At the MACE-MPA-0 (machine-learned potential) level, intermetallic TaV5Cr2 in I4/mmm, #139 shows a ΔHf of 0.00 eV atom⁻¹. According to PBEsol, Mg6Bi2N in Fm-3m has a ΔHf of -0.36 eV atom⁻¹. At the rev-vdW-DF2 level, HfSn2S2Te3Se in Cm, #8 shows a ΔHf of -0.60 eV atom⁻¹. According to BEEF-vdW, InHfZr4N4 in Cm has a ΔHf of -0.80 eV atom⁻¹. At the PET-OMat-S (machine-learned potential) level, intermetallic Mn2Fe2Pt4Ni5 in Cm, #8 shows a ΔHf of -0.17 eV atom⁻¹. According to optPBE-vdW, FeCuO in P4/nmm (remark: not the ground state; doubtful: it includes the strain energy of another functional's geometry) has a ΔHf of -0.53 eV atom⁻¹. According to r2SCAN, Sc3RuPt2 in P-3m1 has a ΔHf of -1.12 eV atom⁻¹. According to PBEsol, Sn3Ge3Si5C in Cm has a ΔHf of 0.26 eV atom⁻¹.